Computed values

Si0.5Ge0.5(100)-(2×1), with one H on each dimer atom, etch step (*Si)GeH3 → *SiH + GeH2(g) (GeH2 leaving; once the site has reacted with 2 H2), at the Ge that starts bonded to H at 1.53, H at 1.53, H at 1.54 and Si at 2.40 Å, whose 1.53 Å bond breaks, whose 2.40 Å bond breaks, 1.22 nm² cell by r2SCAN+rVV10 (remark: its k-points omit Γ, so the gap may be too wide; may include the relief of strain in an etched pit; one random arrangement of the alloy) -> top of the slab's occupied states relative to vacuum at the end of the step, with any evolved gas removed -5.09 eV, lowest unoccupied energy level of the slab relative to vacuum after the reaction step and removal of any gaseous product -3.26 eV
tetragonal SrTiO₃, ruthenium atom occupying a titanium lattice site (Ru_Ti), charge -1, spin 1/2, about C4h symmetry, nucleus: O with 2 Ti at 1.94 to 1.98 Å and 2 Sr at 2.66 to 2.69 Å, 4.26 Å from the atom with the most spin, mean of 4 alike by HSE06 (remark: some of the distortion may be the host's own) -> ¹⁷O isotropic hyperfine coupling constant -0.54 MHz, ¹⁷O dipolar hyperfine coupling T (A∥ = a_iso + 2T) -0.56 MHz, electric quadrupole interaction constant eQV_zz/h of O-17 -1.17 MHz, quadrupolar asymmetry parameter η_Q 0.06, Voronoi spin population of the atom 0.003 electrons, p-projected spin magnetization within the atom's PAW sphere 0.002 electrons
the gas-phase protolysis Zn(C2H5)2 + (CH3)3CNH2 → Zn((CH3)3CNH)(C2H5) + C2H6 by r2SCAN-D4//ωB97X-D3(BJ) -> heat of reaction ΔH at 298 K -55.1 kJ/mol
TaN (No. 225), free-standing [110] NW (diameter 0.59 nm), 8 atoms per unit cell, composition Ta₄N₄, T = 300 K, transport along the wire axis by RPBE on rescaled r2SCAN geometries (remark: not checked against measurements) -> ballistic Landauer conductance 2.00 G₀, ballistic conductance per unit cross-sectional area 0.557 ×10¹⁵ S/m², ballistic G/A as a fraction of the bulk value 0.345, (σ/τ)/(σ/τ)_bulk at equal constant τ 0.216, max(G_up, G_down)/G_total in the ballistic limit 50 %
silanol-terminated SiO₂ (α-cristobalite, (101) face) with 4.9 single ≡Si–OH sites per nm², C atom (in a molecule with no bond to the surface; bonded to 3 C and Ir) of intact adsorbed (1,3-cyclohexadiene)(methylcyclopentadienyl)iridium, 0.61 nm⁻² coverage by PBEsol ΔSCF on r2SCAN+rVV10 geometries (remark: not checked against measurements) -> core-level C 1s binding-energy shift (relative to C bonded to 3 C and Ir in gaseous Ir(MeCp)(chd)) -0.09 eV
non-crystalline Ga-Zn oxide of metal composition Ga:Zn = 1:5, Zn atom (bonded to 4 O; 2.81 Å from the defect) at interstitial H (charge -1; as H on metal; nearest metals Zn at 1.5 Å, Zn at 2.0 Å, Zn at 2.7 Å, Zn at 2.8 Å and Zn at 3.0 Å) by HSE06 on r2SCAN geometries (remark: such values missed their lab check; a learned potential made the glass; usually not the lowest form at this charge) -> nuclear quadrupole coupling constant C_Q of ⁶⁷Zn -7.7 MHz
Al–As bond oxidation in AlCl₂(H₂O)-AsH₂ (AlAs cluster model) by aqueous H₂O₂, 3 additional explicit water molecules, 1 M etchant, stepwise oxidation by ωB97M-V/C-PCM//B3LYP-D4 (remark: this method missed its lab check; B3LYP-D4 and ωB97M-V disagree, so the saddle may be misplaced; probably too high, as this functional overestimates saddles with a long O-O bond; the metal has fewer neighbors than in many solids, so may react far more easily than its film; the metal may hold too few waters; ωB97M-V's barriers on metals are below measured ones) -> ΔG‡(25 °C, largest rise from reactants or any earlier minimum) 89.8 kJ/mol, base-10 logarithm of the per-bond Eyring rate in s⁻¹ at 25 °C and an etchant concentration of 1 mol L⁻¹ -2.9
rutile GeO2 (P42/mnm), Y on Ge's site, net spin 1 μB at charge 0 and 0 μB at charge -1 by HISS -> ΔQ (0/-1) 3.20 amu^½ Å, largest atom displacement on changing charge state, 0/-1 0.24 Å
corundum (Al₂O₃), mercury atom occupying an aluminum lattice site (Hg_Al), charge 0, spin 1/2, about C1 symmetry, nucleus: O with 3 Al at 1.82 to 1.94 Å and 1 Hg at 2.08 Å, 3.0 Å from the atom with the most spin by r2SCAN on HSE06 geometries -> Voronoi spin population of the atom 0.081 electrons
pristine (101̄0) surface of wurtzite ZnO, ordered monolayer of the phosphonic acid C12H11O3P (R-PO(OH)2 → RPO3H* + H*, R = biphenyl-4-yl, H* on a surface anion), 2.39 × 10¹⁴ molecules/cm², 2 per cell by optB88-vdW on rev-vdW-DF2 geometries (remark: this kind of calculation missed its lab check; such changes were mostly too negative; protons moved, so the layer isn't quite the equation's product) -> work function change upon coating (vacuum level shift, no band bending) -0.10 eV
Sb₂Te₃, Te primary knock-on atom (PKA), tetradymite, 6 × Sb coordination, 140-atom box at 0 K, r2SCAN+rVV10 equilibrium lattice, recoil about 3° off [101̄0] and 36° off a bond, impact parameter 1.9 Å to the Sb atom 2.6 Å downstream by r2SCAN molecular dynamics (remark: not checked against measurements) -> threshold displacement energy for any permanent damage 10.4 eV
surface-fluorinated bixbyite In₂O₃(111) (3.4 F_br/nm²), C atom (in C5HF6O2; bonded to O and 2 C; one of 2 alike) of reacted hexafluoroacetylacetone (enol) (split into C5HF6O2 (on In) and H (on O)), 0.56 nm⁻² coverage by HSE06 ΔSCF on r2SCAN+rVV10 geometries (remark: its lab check passed, but had no case like this; other products may be lower; less sure, as electrons probably drifted into a level that the hole pulls down) -> C 1s core ionization energy (relative to the vacuum level of the surface with no adsorbate, calibrated using one experimental peak) 293.32 eV
one Ga atom on free-standing monolayer 1H-MoS2 with O in place of both S atoms of one column by rev-vdW-DF2 on r2SCAN+rVV10 geometries (remark: not checked against measurements) -> ΔE‡ for passage through the sheet, relative to the landing site 5.03 eV
N on O's site with added H near the interface of amorphous Al2O3 on amorphous InGaZn4O7, 2.2 Å into the amorphous InGaZn4O7 from interface 1 by TASK (remark: one site in one model; one charge is only metastable; the glass itself may hold the carrier; the passivant doesn't stay bonded at the defect; its depth differs with its charge; the same calculation in HSE06 missed its lab check) -> +2/+1 trap level above the valence band edge of amorphous InGaZn₄O₇ -0.08 eV
Mg_Al at the Σ3 (111)[11̄0] STGB in CsCl-type IrAl, solute concentration at the boundary of 1 atom/0.62 nm² by RPBE (remark: not checked against measurements) -> impurity segregation energy at the most favourable site with respect to a substitutional lattice site in bulk IrAl (negative = exothermic) -0.16 eV
Nb₃Al (No. 223), free-standing [110] NW (diameter 0.58 nm), 11 atoms per unit cell, composition Al₃Nb₈, T = 300 K, transport along the wire axis by PBEsol on rescaled r2SCAN geometries (remark: not checked against measurements; partly reconstructed from the ideal cut; functionals differ widely on its moments; very sensitive to the Fermi level) -> ballistic Landauer conductance 1.34 G₀, ballistic conductance per unit cross-sectional area 0.400 ×10¹⁵ S/m², ballistic G/A as a fraction of the bulk value 0.403, (σ/τ)/(σ/τ)_bulk at equal constant τ 0.213, majority-spin ballistic conductance fraction G_maj/(G_maj + G_min) 52 %
(In + V)-doped rutile TiO₂ (16-f.u. cell, Ti sites substituted with 1 In and 1 V), lowest-energy configuration in the search, zero-stress geometry, symmetry Cm, a ≤ b along the parent rutile axes by PBEsol (remark: not checked against measurements) -> a-axis lattice constant 4.617 Å, b lattice parameter 4.617 Å, unit-cell edge length c 2.958 Å, V_cell/Z 31.52 Å^3, largest absolute difference between a cell angle and 90° 0.3 deg
gaseous Cu(acac)(py), name: (acetylacetonato)(pyridine)copper by G0W0@ωB97X-D3(BJ)//ωB97X-D3(BJ) (remark: not checked against measurements) -> ionisation energy of occupied level 7, counted from the highest, degenerate levels grouped 10.3 eV, ionisation energy of occupied level 8, counted from the highest, degenerate levels grouped 11.3 eV, ionisation energy of occupied level 9, counted from the highest, degenerate levels grouped 11.5 eV, ionisation energy of occupied level 10, counted from the highest, degenerate levels grouped 12.1 eV, ionisation energy of occupied level 11, counted from the highest, degenerate levels grouped 12.2 eV, ionisation energy of occupied level 12, counted from the highest, degenerate levels grouped 12.9 eV
Si₂Cl₆* → SiCl₂SiCl₃* + Cl* on Ni/Si-terminated NiSi(111) with 1.9 EtCp/nm² preadsorbed, simulation cell of 1.54 nm² in the surface plane by harmonic transition-state theory on RPBE//rev-vdW-DF2 (remark: the barrier may be too low, as DFT didn't follow the whole path; may be too fast, as any rise to the separated fragments isn't counted) -> decadic logarithm of the reactive sticking coefficient at 300 °C in the absence of blocking by the layer -14.1
bimolecular gas-phase insertion step SiF₂ + GeH₄ → GeH₃SiHF₂ by PW6B95-D3(BJ)//ωB97X-D3(BJ) (remark: the same calculation in ωB97M-V missed its lab check on activation energies) -> ΔH‡ (298 K, singlet path, vs. separated reactants) 118.7 kJ/mol
amorphous In-Ga-Zn oxide (In:Ga:Zn = 3:2:1), O atom (bonded to 3 In and 1 Zn; to 4 In and 1 Zn without the defect; 3.22 Å from the defect) at an O vacancy holding two H (charge 0; as two H on metals; the missing O was bonded to 2 In, 1 Ga and 1 Zn; nearest metals Zn at 1.7 Å, Ga at 2.0 Å, In at 2.8 Å, In at 2.8 Å and In at 3.2 Å) by r2SCAN (remark: such values missed their lab check; a learned potential made the glass; includes a lasting rearrangement of the glass) -> C_Q(¹⁷O) -2.22 MHz, η_Q 0.14
the aqueous cleavage of the Si-N bond of Si(NH2)3-N(SiH3)2 (a cluster model of silicon nitride) by water (helped by acetic acid), 3 further explicit waters, etchant at 1 mol/L, associative path by ωB97M-V/SMD//B3LYP-D4 (remark: this method missed its lab check) -> electronic energy ΔE of the prereaction complex referenced to the free reactants -56.9 kJ/mol, electronic energy of intermediate 1 (adduct) referenced to the infinitely separated reactants -71.9 kJ/mol, electronic energy of the second transition state (hydrogen transfer) with respect to the isolated reactants -69.9 kJ/mol, INT2 (adduct) electronic energy relative to infinitely separated reactants -70.6 kJ/mol, electronic energy of the third saddle point (H transfer) relative to the separated-reactant limit -54.3 kJ/mol, electronic energy of INT3 (adduct) relative to the separated reactants -70.5 kJ/mol
elementary step Ir(acac)* + H* → Ir* + Hacac* on the Ir(100) surface, Hacac: acetylacetone (enol), acac: acetylacetonate by rev-vdW-DF2 (remark: this method puts whole depositions too far uphill) -> reaction energy with each species adsorbed separately 0.21 eV
zinc-blende AlAs, oxygen–vacancy defect pair (O_As–V_Al), charge -2, atom: As with 3 Al at 2.40 to 2.41 Å, 2.2 Å from the defect by r2SCAN -> ground-state partial charge on arsenic from Bader analysis -1.81 e, change in As Bader charge relative to the perfect crystal 0.18 e